Simulation summary

- FeSrO4 [#141]: r2SCANh net magnetization 0.00 μ_B/atom